Simulation summary

amorphous InGaZnO4, Ga atom (bonded to 4 O; 3.30 Å from the defect) at an O vacancy holding one H (charge +1; as H on metal; the missing O was bonded to 1 Ga and 2 Zn; nearest metals Ga at 1.7 Å, Zn at 2.2 Å, Zn at 2.3 Å, Ga at 3.2 Å and Ga at 3.4 Å) by r2SCAN meta-GGA (remark: such values missed their lab check; a learned potential made the glass) -> ⁷¹Ga quadrupole coupling constant (C_Q) 24.0 MHz, quadrupole asymmetry parameter η 0.20